Simulation summary

Task: estimate the DFT (r2SCAN) result for Ru$_{4}$LaP$_{3}$ [P4/mmm].
Answer: Re ε$_{r}$ at 633 nm wavelength 4.1 and optical dielectric constant (imaginary part, 633 nm) 13

Q: What does DFT (r2SCAN) give for LaNi4Cu [Cmmm]?
A: The Re ε$_{r}$ at 633 nm wavelength is -5.2 and the optical dielectric constant (imaginary part, 633 nm) is 25.